First-principles data

Within r2SCAN+rVV10, Ge$_2$Te$_3$ in Fdd2, no. 43 is found to have a formation energy per atom of -0.04 eV per atom.
SrPa$_2$O$_6$ in P$\bar{3}$1m, no. 162 was studied in DFT (r2SCAN), where its crystallographic density D$_x$ equals 7.00 g/cm³ and its cohesive energy equals 7.20 eV per atom.
Within r2SCAN+U+rVV10, MnMoBr$_5$ in C2/m, no. 12 (remark: the magnetic order is undecided) is found to have a highest magnetic moment on any atom of 4.44 μB and a magnetisation μ$_{0M}$ of 0.00 T.
Within DFT (PBE), VOs$_3$ in P6$_3$/mmc, no. 194 is found to have a theoretical VBM–CBM gap of 0.00 eV.
Within r2SCAN+D4, Sb$_4$H$_3$Cl$_9$ in Pm, no. 6 is found to have a crystallographic density D$_x$ of 3.03 g/cm³ and a ΔE vs. competing phases of 84 meV/atom.
GdCoNi3B (gadolinium cobalt nickel boride) in P6/mmm was studied in DFT (r2SCAN), where its volume per atom equals 12.5 Å3/atom.
Within r2SCAN+U, Sr2NiRuO6 in Fm-3m is found to have a highest magnetic moment on any atom of 1.73 μB, a magnetisation μ$_{0M}$ of 0.39 T, an absolute DOS spin polarization at E$_F$ of 100 % and an energy gain of the FM state over the most stable alternative spin configuration of 41 meV per magnetic atom.
alpha-lithium iridate was studied in DFT (r2SCAN), where its formation energy per atom equals -1.54 eV per atom.
Y$_3$Si$_2$C$_2$ in Imma, no. 74 (non-spin-polarized) was studied in DFT (PBE), where its crystallographic density D$_x$ equals 4.46 g/cm³, its cohesive energy equals 5.96 eV per atom and its total density of states (TDOS) at E$_F$ equals 0.39 per eV per atom.
Within hybrid DFT (HSE06), BaCu$_2$F$_8$ in I422, no. 97 is found to have a theoretical E$_g$ (direct) of 4.13 eV.
ordered TiGa$_{0.5}$Al$_{0.5}$ in P4/mmm, no. 123 was studied in DFT (r2SCAN), where its formation energy per atom equals -0.49 eV per atom.
Within DFT (r2SCAN), EuPdSi in P2$_1$3, no. 198 is found to have a magnetic moment per atom of 2.32 μB per atom.
Within DFT (r2SCAN), RhCu$_4$Zn$_2$ in R$\bar{3}$m, no. 166 is found to have a magnetic moment per atom of 0.00 μB per atom.
Within r2SCANh, Lu$_2$ZnHfO$_6$ in Ibca, no. 73 is found to have a formation energy per atom of -3.35 eV per atom.
alpha-cristobalite silica in P4$_1$2$_1$2, no. 92 was studied in DFT (r2SCAN), where its crystallographic density D$_x$ equals 2.32 g/cm³, its ΔE vs. competing phases equals 7 meV/atom and its cohesive energy equals 6.46 eV per atom. When it is measured, the density is 2.3 g/cm³ (cristobalite, tetragonal) and the cohesive energy is 6.4 eV per atom (α-cristobalite).
KCoO$_2$ in I$\bar{4}$2d, no. 122 (gap: HSE06, wavelength: 589, thickness: 500) was studied in r2SCAN+U with independent particles and HSE06's gap, at long wavelengths, where its static refractive index in the independent-particle approximation equals 1.99 and its independent-particle birefringence Δn in the long-wavelength limit equals 0.086.
Within r2SCAN+rVV10, SrY2PdO5 in P4/mbm is found to have a crystallographic density D$_x$ of 6.28 g/cm³, a ΔE vs. competing phases of 44 meV/atom and a cohesive energy of 6.26 eV per atom.
Within r2SCANh, Zn$_2$SiS$_4$ in Pmn2$_1$, no. 31 is found to have a theoretical E$_g$ (direct) of 4.30 eV, a crystallographic density D$_x$ of 3.29 g/cm³ and a ΔE vs. competing phases of 15 meV/atom.
Ni$_3$Al$_6$Si in R$\bar{3}$m, no. 166 was studied in DFT (r2SCAN), where its formation energy per atom equals -0.45 eV per atom.
KBiP2O7 in P21/c was studied in DFT (r2SCAN), where its ε$_∞$ (r2SCAN) equals 2.86.
NiOsO$_3$(OH) in P2$_1$, no. 4 was studied in r2SCAN+U, where its crystallographic density D$_x$ equals 8.05 g/cm³ and its ΔE vs. competing phases equals -6 meV/atom.
MgInAlS$_4$ in I$\bar{4}$, no. 82 was studied in DFT (PBE), where its theoretical VBM–CBM gap equals 1.96 eV.
Li$_4$CuCl$_5$ in P2/m, no. 10 (ion: Li, by: vacancy) was studied in the learned potential PET-MAD (on structures that it relaxed and DFT didn't), where its Li vacancy migration barrier from a machine-learned potential equals 0.34 eV and its Li vacancy migration barrier for 3D diffusion (machine-learning potential) equals 0.79 eV.
ThMnNi4 in Cccm was studied in DFT (r2SCAN), where its theoretical VBM–CBM gap equals 0.00 eV.
chromium(II) fluoride (CrF$_2$) in C2/m, no. 12 was studied in r2SCAN+U, where its crystallographic density D$_x$ equals 3.62 g/cm³. Experimentally, CrF2 (P21/c) has a density of 3.79 g/cm³ (298 K).
Within DFT (r2SCAN), Li$_2$CrN$_2$ in P4$_2$/nmc, no. 137 (remark: the magnetic order is undecided) is found to have a magnetic moment per atom of 0.40 μB per atom.
Rb2LiScI6 in Fm-3m was studied in r2SCAN+rVV10, where its volume per atom equals 38.7 Å3/atom.
spinel Y2CdS4 in Fd-3m was studied in G₀W₀@r2SCAN, where its minimum direct G0W0 band gap (r2SCAN starting point) equals 2.70 eV and its smallest vertical gap minus band gap by single-shot GW on r2SCAN orbitals equals 0.00 eV.
Within DFT (r2SCAN), Li2BaF4 in P2 is found to have a theoretical VBM–CBM gap of 7.66 eV.
Ca$_2$AgBiS$_4$ in Cmmm, no. 65 was studied in hybrid DFT (HSE06), where its theoretical VBM–CBM gap equals 1.40 eV.
Zr$_5$Sn$_3$P in P6$_3$/mcm, no. 193 was studied in DFT (LDA), where its volume per atom equals 20.1 Å3/atom.
Within DFT (r2SCAN), SrYb$_3$O$_4$ in Pm$\bar{3}$m, no. 221 is found to have a crystallographic density D$_x$ of 9.59 g/cm³, a ΔE vs. competing phases of 63 meV/atom and a cohesive energy of 5.47 eV per atom.